Formula & Symmetry & System & Theory & Result \\
\hline
tetragonal SnPd2Ti & I4/mmm, No. 139 & (100) surface, 6.4 Å thick & PBEsol & E_surf 1.6 J m-2 \\
rhombohedral silver fulminate (AgNCO) & - & Cu-on-Ag substitution (Cu_Ag), 1-in-6 replacement & r²SCAN & calculated width of the largest electronic gap close to EF 2.958 eV; calculated energy gap between occupied and unoccupied states 2.958 eV \\
Co2BaSi2 & - & (101)-oriented film, around 11 Å in thickness, indices relative to the ordered structure's axes, outermost Si exchanged for Ge & PBEsol & net magnetization 0.1 Bohr magnetons per atom \\
hexagonal Na3Sr3Sb2Bi & P-62m, No. 189 & - & HSE06 & volume 32 A^3/atom \\
trigonal MgBa2F6 & P-3m1, No. 164 & (10-10) surface, 5.0 Å thick & r²SCAN & E_surf 0.8 J m-2 \\
rhombohedral tantalum(IV) selenide & R-3m, No. 166 & - & r2SCAN+D3(BJ) & c33 50.74 GPa; c44 8.18 GPa; Poisson's ratio (Voigt–Reuss–Hill average) 0.256 \\
LiO & P-6m2 & (11-20) surface, 9.3 Å film & HSE12 & ionisation energy 5.2 eV \\
monoclinic Co2CuFeLa4Ge8 & Cm, No. 8 & - & HSE06 & calculated bandgap energy 0.0 eV \\
monoclinic ZnAgNiLa2 & P2_1/m, No. 11 & (001) surface, 6.9 Å thick & PBEsol & workfunction 3.1 eV \\
trigonal AlPt2Y3Mg3 & P31m, No. 157 & Hf-on-Y substitution (Hf_Y), 1-in-9 replacement & r²SCAN & average DOS within approximately ±0.4 eV of the Fermi level 0.623 states/eV per atom \\
Y3Ru3Ga8 & C2/m & Fe substituting for Ru (4-fold site), 1 in 6 & PET-OMat-S (machine-learned potential) & ΔE_sub 0.6 eV \\
rhombohedral HgCaBr2 & R-3m, No. 166 & (11-20) surface, 6.2 Å thick & HISS & ionisation energy 6.2 eV \\